neutral H atom interacting with a neutral Ga atom in vacuum, lowest electronic state found, relative to the separate atoms by scalar-relativistic Hartree-Fock (remark: not checked against measurements) => interaction energy at a separation of 0.6 Å 40.58 eV, interaction energy at a separation of 0.7 Å 24.97 eV, interaction energy at a separation of 0.8 Å 15.24 eV, interaction energy at a separation of 0.9 Å 8.814 eV, interaction energy at a separation of 1 Å 4.632 eV, interaction energy at a separation of 1.1 Å 1.924 eV
amorphous mixed oxide of indium, gallium and zinc in the atomic proportions 1:3:6, Zn atom (bonded to 4 O at 1.94 to 2.09 Å), defect-free, quenched sample 2 by r²SCAN with semicore states (remark: such values missed their lab check; a learned potential made the glass) => C_Q (e²qQ/h) of ⁶⁷Zn 40.0 MHz
the reaction N2O* → NO* + N* on Ru(0001) by harmonic transition-state theory on r²SCAN+rVV10//rev-vdW-DF2 (remark: the same calculation in rev-vdW-DF2 missed its lab check on barriers) => lg(k_fwd/s⁻¹) at 200 °C 11.9, lg(k_fwd/s⁻¹) at 300 °C 12.1, lg(k_fwd/s⁻¹) at 400 °C 12.2, log10(k_rev/s⁻¹) at 300 °C, per site at unit coverages -7.6, log10 of the fraction of gas-phase collisions with the surface that lead to reaction at 300 °C 0.0
amorphous indium-gallium oxide (1:1 In:Ga), O atom (bonded to 3 In and 1 Ga; 2.95 Å from the defect) at interstitial H (charge -1; as H on metal; nearest metals Ga at 1.7 Å, In at 2.0 Å, Ga at 2.7 Å, In at 3.3 Å and In at 3.3 Å) by LAK on r²SCAN geometries (remark: such values missed their lab check; a learned potential made the glass; usually not the lowest form at this charge) => ¹⁷O NMR quadrupolar coupling parameter C_Q 1.65 MHz
dissociation of adsorbed CH3N into adsorbed CH2N and H on the Al/Sc-terminated Al3Sc(111) surface by RPBE//rev-vdW-DF2 (remark: not checked against measurements) => surface reaction energy ΔE, each adsorbate in its own cell 0.72 eV
atomic F adsorbed on fluorinated rutile GeO2(110), with 5.6 terminal F and 5.6 bridging F per nm², coverage 0.93 per nm² by ωB97M-V//r²SCAN+rVV10 (remark: not checked against measurements; depends on the slab's thickness) => adsorption energy, defined as E(adsorbate/surface) − E(surface) − E(free adsorbate) -0.09 eV, adsorption energy E_ads, with ½ E(F2) as the adsorbate reference 0.73 eV
acetic acid adsorbed on hydroxylated anatase TiO2(001), with 4.7 terminal OH per nm², coverage 0.78 per nm², intact by RPA+rSE@PBEsol//r²SCAN+rVV10 (remark: not checked against measurements; the real surface's reconstruction is left out) => adsorption energy, defined as E(adsorbate/surface) − E(surface) − E(free adsorbate) -0.81 eV
amorphous InGaZnO4, O atom (bonded to 1 In and 3 Zn; 2.95 Å from the defect) at an O vacancy holding one H (charge +1; as H on metal; the missing O was bonded to 2 Ga and 1 Zn; nearest metals Ga at 1.8 Å, Zn at 2.0 Å, Ga at 2.8 Å, Zn at 3.2 Å and In at 3.3 Å) by r2SCAN (remark: such values missed their lab check; a learned potential made the glass; the sign means little, as η is near 1) => ¹⁷O NMR quadrupolar coupling parameter C_Q 2.09 MHz, asymmetry parameter η of the electric field gradient tensor 0.99
clean Si(111)-2×2 with adatoms, band of the symmetric Si-H stretch of SiH3 bonded to Si (2 modes per cell) at the reacting site after the step Si2H6(g) → SiH3* + SiH3* (at an adatom and the nearest rest atom (bare Si and bare Si)), 1.5 nm² cell by rev-vdW-DF2 (remark: the product may have lower forms) => harmonic vibrational frequency (intensity-weighted average) 2125 1/cm
bare W(110), MoF6 adsorbed on a full inhibitor layer of bis(dimethylamino)dimethylsilane (bound by SiMe2(NMe2)2 → SiC4H12N* + C2H6N*; 1.3 per nm²), less one molecule per cell,, 1.48 nm² cell by r²SCAN+rVV10 (remark: not checked against measurements) => molecular E_ads, negative for exothermic adsorption -3.95 eV
the gas-phase dissociative electron attachment e⁻ + 2-C5F8 → C2F5 + CF3CC⁻, parent molecule: octafluoro-2-pentyne by r²SCAN-D4//ωB97X-D3(BJ) (remark: not checked against measurements) => thermochemical threshold at 0 K 1.06 eV
reactant complex of the gas-phase reaction Si(OCH3)3(CH2CH2CH3) + Si(O)(OSiH3)2 → Si(OCH3)(OSiH3)2(OSi(OCH3)2(CH2CH2CH3)), singlet; second reactant: a molecular model of a silanone, which is an Si=O; surface modeled: silica by PBE0-D3(BJ)//ωB97X-D3(BJ) (remark: not checked against measurements) => relative enthalpy ΔH at 298 K (isolated reactants taken as zero) -142.4 kJ/mol
bare α-quartz SiO2(0001), closed by siloxane bridges, gain peak (mostly the rock of CH3 bonded to N; the highest in wavenumber of 3 such) in the infrared difference spectrum (after less before, reacting groups only, field normal to the surface, 20 cm-1 line width) of the step Hf(NEtMe)4 → Hf(NEtMe)3* + NEtMe*, 1.4 nm² cell by r²SCAN+rVV10 (remark: such values missed their lab check in r2SCAN+rVV10; the product may have lower forms) => wave number (harmonic) 1230 1/cm
gaseous In(C5Me5)Me2⁺, doublet, cation of: dimethyl(pentamethylcyclopentadienyl)indium by ωB97X-D3(BJ) => stockholder (Hirshfeld) charge on In 0.65 e, Hirshfeld charge on the pentamethylcyclopentadienyl ligand 0.50 e, Hirshfeld charge q of the least positively charged methyl ligand -0.08 e, most positive Hirshfeld partial charge among the CH3 ligands -0.07 e, integrated spin density on the In atom (Hirshfeld partitioning) 0.03, Hirshfeld spin population on the pentamethylcyclopentadienyl ligand 0.93
ferroelectric o-phase (Pca21) Hf0.5Zr0.5O2 (001) layer between two grounded Ni (110) contacts, 8 cation planes thick, ordered alloy, fcc Ni strained to fit the film, abrupt single-domain model, polarization counted from cubic fluorite, planes counted from the interface that the polarization points away from by r²SCAN+rVV10 (remark: not checked against measurements) => Fermi-level density of states of cation layer 7 0.0033 per eV per cation, Fermi-level density of states of cation layer 8 0.062 per eV per cation
O at the coincidence interface of Mo(110) with Ti(0001), most stable interstitial site, one solute atom per 1.05 nm², matched at 15:14 surface cells, rotated by 0.4°, Ti strained by 1.4% and -0.6% by r2SCAN (remark: not checked against measurements; an idealized interface, with no sites tried inside the Ti; the partner has distorted; a lower, rearranged form isn't counted) => segregation energy relative to an interstitial site in bulk Mo (negative = favorable segregation) -4.80 eV
amorphous indium-gallium oxide (1:2 In:Ga), In atom (bonded to 5 O; to 6 O without the defect; 3.98 Å from the defect) at an O vacancy holding one H (charge -1; as H on metal; the missing O was bonded to 1 In and 3 Ga; nearest metals In at 2.0 Å, Ga at 2.1 Å, Ga at 2.2 Å, Ga at 2.4 Å and Ga at 3.2 Å) by LAK on r²SCAN geometries (remark: such values missed their lab check, which had only other elements; a learned potential made the glass; metals trap two of the electrons, and in HSE06 such forms are almost never as stable as charge +1) => C_Q(¹¹⁵In) -258 MHz
Mo(110) with 3.6 Br per nm² on its terrace, etch step *MoBr2 + *Br → MoBr3(g) (the Mo is an adatom, and takes Br from the terrace), 1.12 nm² cell by r²SCAN+rVV10 (remark: not checked against measurements; a higher saddle may lie on the way; a lower path may exist; other bonds change too; the open-shell product is less sure) => overall activation barrier including product desorption (maximum energy increase from any state to a subsequent one) 6.35 eV
hydrogenated amorphous Si network (H12Si108) in which 10% of the atoms are H, one CO molecule, at one cell's lowest site, centred 2.63 Å from the nearest atom of the undisturbed glass, closest contact O to H 2.65 Å, at rest by r²SCAN+rVV10 (remark: a learned potential made the glass; for the intact gas, which may also react with the glass) => highest harmonic frequency from the guest-only partial Hessian 2130 1/cm, 2nd highest guest harmonic frequency in the frozen-host approximation 140 1/cm, guest harm. vib. freq. (3rd highest, glass fixed) 110 1/cm, ω_harm of the guest (4th highest mode, fixed host) 90 1/cm, ω_harm of the guest (5th highest mode, fixed host) 80 1/cm, ω_harm of the guest (6th highest mode, fixed host) 70 1/cm
planar-constrained hexagonal h-GaN with 25% of the cations replaced by Sc, clamped to the wurtzite phase's (0001) plane at +1% biaxial strain, one quasi-random Ga36Sc12N48 cell by LDA (remark: not checked against measurements) => energy relative to the wurtzite film 320.5 meV per formula unit
bare amorphous Al2O3 surface, bis(ethylcyclopentadienyl)ruthenium adsorbed on a full inhibitor layer of (dimethylamino)trimethylsilane (bound by SiMe3(NMe2) → SiC4H12N* + CH3*; 0.9 per nm²), 1.11 nm² cell, gas at 10 Pa by transition-state theory on HSE06-D3(BJ)//r²SCAN+rVV10 (remark: not checked against measurements; one patch of a glass that a learned potential made; with estimated vibrations) => log10 of the equilibrium fractional coverage by the intact molecule at 250 °C, ignoring reactions -1.8
GaN, F_N–As_N, charge +2 by r2SCAN (remark: such values missed their lab check) => N 1s binding-energy shift from the defect-free crystal in the initial-state approximation (average of 2 atoms 3.5 Å from the defect center) 0.98 eV, ΔEB(N 1s) w.r.t. perfect bulk (initial-state approx., 1 atom, 3.9 Å from defect center) 1.02 eV, N 1s binding-energy shift from the defect-free crystal in the initial-state approximation (average of 2 atoms 4.1 Å from the defect center) 0.90 eV, N 1s binding-energy shift from the defect-free crystal in the initial-state approximation (average of 2 atoms 4.5 Å from the defect center) 0.86 eV
HfZrO4 (space group Pc), Ti on Hf's site, polar orthorhombic phase, Hf and Zr in alternate (001) planes, charge +1, spin 1/2, about C1 symmetry, nucleus: Hf with 7 O at 2.02 to 2.52 Å, 4.66 Å from the atom with the most spin by r²SCAN on HSE06 geometries (remark: hardly checked against measurements for such a metal; a lower, rearranged state exists; the isotropic part lacks core polarization) => ¹⁷⁷Hf isotropic hyperfine parameter a_iso -2.91 MHz, axial part (A∥ − A_iso)/2 of the ¹⁷⁷Hf hyperfine tensor 0.98 MHz
hydroxylated (-111) surface of monoclinic HfO2 with 2.3 terminal and 2.3 bridging OH groups per nm², Br atom (in Br3Hf; bonded to Hf, and to Hf of the surface; Br-Hf 2.75 Å, Br-surface Hf 2.88 Å) of the adsorbed product of the step O-H* + HfBr4 → O-HfBr3* + HBr, coverage 0.76 per nm² by r²SCAN+rVV10 (remark: the product may have lower forms) => height h above the top non-H atom of the adsorbate-free slab 1.1 Å